compound & symmetry & system & method & remark & result \\
\hline
NiAl & Pm-3m & dissolved K, rich limits set by the pure elements or spontaneous vacancies, ignoring other compounds & optB86b-vdW on r2SCAN geometries & the same calculation in r2SCAN missed its lab check; may not be converged with the cell's size; this route is in doubt & equilibrium activation energy Q for diffusion via Ni vacancies in the Ni-rich limit, measured from its lowest-energy site 5.38 eV; equilibrium activation energy Q for diffusion via Ni vacancies in the Al-rich limit, measured from its lowest-energy site 2.31 eV \\
orthorhombic Ni$_{2}$Si & Pnma & germanium impurity atoms dissolved, rich limits set by the pure elements or spontaneous vacancies, ignoring other compounds & PBEsol on r2SCAN geometries & the same calculation in r2SCAN missed its lab check & equilibrium activation energy Q for diffusion via Ni vacancies in the Ni-rich limit, measured from its lowest-energy site 5.54 eV; equilibrium activation energy Q for diffusion via Ni vacancies in the Si-rich limit, measured from its lowest-energy site 1.80 eV \\
Ni3Si & Pm-3m & dissolved Cd, rich limits set by the pure elements or spontaneous vacancies, ignoring other compounds & optB86b-vdW on r2SCAN geometries & the same calculation in r2SCAN missed its lab check; this route is in doubt & equilibrium activation energy Q for diffusion via Ni vacancies in the Ni-rich limit, measured from its lowest-energy site 3.44 eV; equilibrium activation energy Q for diffusion via Ni vacancies in the Si-rich limit, measured from its lowest-energy site 1.67 eV \\